Calculated properties

* Ga₂Al₃N₃As₂ [Imm2]: r2SCAN meta-GGA crystal density 4.629 g/cm³, average nearest-neighbor distance ⟨d_NN⟩ 2.033 Å, a-axis length 3.480 Å, b lattice parameter 17.32 Å, c 4.907 Å, ⟨d⟩ from the N site to its 4 NNs 1.995 Å
* AuCd-type MoPt, uniaxial [001] strain of +1%, laterally clamped: HSE06 hybrid DFT calculated E_g 0.00 eV
* GaAl₄As₂Sb₃ [I4̄m2]: vdW-DF-cx (remark: doubtful: it includes the strain energy of another functional's geometry) E_f -0.21 eV per atom
* Ba₂IrZnO₆ [Fm3̄m], under 6 GPa pressure: MS-B86bl (remark: not the ground state) magnetic moment per atom 0.30 μ_B/atom